Computed values

alpha-Al2O3 (space group R-3c), Ca on Al's site next to a vacancy of Al by PBE0 (remark: Ca_Al–v_Al can rearrange into a lower defect) -> transition level above valence band (-2/-3) 2.82 eV
r-BS, point defect V_{S} by HSE06 -> transition level above valence band (+1/0) 0.40 eV, transition level below conduction band (+1/0) 2.56 eV, transition level above valence band (0/-2) 1.27 eV, transition level below conduction band (0/-2) 1.68 eV
BaSr2O3 (space group P-3m1), point defect V_{O}, Wyckoff position 2d (1/3, 2/3, 0.82) by DD-RSH-CAM (remark: further charges may be stable) -> transition level above valence band (+2/+1) 3.34 eV, transition level below conduction band (+2/+1) 2.23 eV, transition level above valence band (+1/0) 4.93 eV, transition level below conduction band (+1/0) 0.65 eV
CuAs2O6 (space group C2/c), (100) surface, O termination above O, As and O by r2SCAN -> tensile surface stress averaged over directions 0.3 N/m
AlMo4S8 (space group F-43m), (100) surface, ending in 4 S over 2 Mo, from the bulk band edges by r2SCAN -> ionization energy 5.3 eV
Sc2IrO6 (space group P4_2/mnm), (001) surface, Sc termination above 2 O, from the bulk band edges by HSE06 -> electron affinity 3.5 eV
Sc4PdAg3 (space group P4/mmm), (100) surface, ending in 2 Ag (out of PdAg3) over 4 Sc by r2SCAN -> work function 3.8 eV
double perovskite Ca2CrSbO6, (001) surface, Ca2O2 termination above 2 O, from the bulk band edges by r²SCAN+U -> electron affinity 1.5 eV
Sr2C3 (space group Fdd2), (010) surface, ending in Sr over C by r2SCAN -> filled surface states above valence top 0.24 eV, empty surface states below conduction bottom 0.12 eV, tensile surface stress averaged over directions 0.3 N/m
ZrSeS (space group P6_3mc) by HSE06 -> calculated layer band gap 1.47 eV
zircon (ZrSiO4), Al_{Si}–N_{O} pair by HSE06 (remark: shallow levels aren't counted) -> lowest stable charge -2 e
spodumene (LiAlSi2O6), point defect Si_{Al} by r²SCAN with HSE06 band edges -> emission width at 300 K (hole capture at charge -1) 0.93 eV
rhombohedral Sb2Te3 (space group R-3m), (01-18) surface, ending in Te over Sb by r²SCAN+rVV10 -> tensile surface stress averaged over directions 0.1 N/m
Al2(SeO3)3 (space group P6_3/m), (11-22) surface, O (out of SeO) termination above 2 O (out of 3 O), SeO, 2 Al (out of Al2SeO), SeO (out of Al2SeO), O (out of 3 O), Se (out of SeO) and 3 O, from the bulk band edges by HSE06 -> electron affinity 1.5 eV
NbP2S8 (space group P-4n2), (101) surface, 2 S termination above S, S, S, P (out of PS) and S and, on the other side, S (out of PS) termination above P by r2SCAN -> mean surface energy 0.16 J/m², empty surface states below conduction bottom 1.04 eV, mean tensile surface stress averaged over directions -0.1 N/m
Mg8Ir2Au (space group C2/m), (112) surface, Mg termination above Mg6Ir2Au by r2SCAN -> work function 3.9 eV
V4OF11 (space group P1), (010) surface, 2 F termination above V2F2 and, on the other side, 2 F termination above V2OF by r²SCAN+U -> mean surface energy 0.91 J/m², filled surface states above valence top 0.47 eV, mean tensile surface stress averaged over directions 0.1 N/m
Mg0.875Ag0.125Te (space group P6_3mc), random substitutional alloy by r²SCAN+rVV10 -> formation energy -0.9 eV/atom
Al17O21N3 (space group P1), N on Al's site, site 1a at 0.74 0.37 0.51 by r²SCAN with HSE06 band edges (remark: further charges may be stable) -> transition level above valence band (-2/-3) 3.85 eV, transition level below conduction band (-2/-3) 2.02 eV, transition level above valence band (-3/-4) 5.63 eV, transition level below conduction band (-3/-4) 0.24 eV
Ba2Bi2O5 (space group P21/c), (10-1) surface, ending in BaO over Bi, from the bulk band edges by HSE06 -> ionization energy 4.5 eV
Cu2Al2Se3S (space group C2), point defect F_{S}, optimal growth conditions for forming the defect by r²SCAN with HSE06 band edges (remark: further charges may be stable) -> formation energy with Fermi level in mid gap 2.13 eV
SrSeO3 (space group P21/c), N on O's site, site 4e at 0.35 -0.06 0.77, in the growth that favours it most by r²SCAN+rVV10 with HSE06 band edges (remark: further charges may be stable) -> formation energy with Fermi level at valence band top (charge +3) 1.24 eV, formation energy with Fermi level at valence band top (charge +2) 1.87 eV, formation energy with Fermi level at valence band top (charge +1) 2.84 eV, formation energy with Fermi level at valence band top (charge 0) 3.81 eV, formation energy with Fermi level at valence band top (charge -1) 5.85 eV
Si0.633Tc0.367C (space group F-43m), random alloy by r2SCAN -> mixing energy 240.1 meV/atom, interaction parameter 2.068 eV per shared site, net spin moment 0.03 μB/atom, density 4.92 g/cm³, volume above Vegard's law 0.9 %
alpha-Fe6Ga5, (110) surface, half a layer of Ga termination above FeGa and, on the other side, half a layer of Ga termination above Fe by r2SCAN -> mean surface energy 1.84 J/m², mean tensile surface stress averaged over directions 1.5 N/m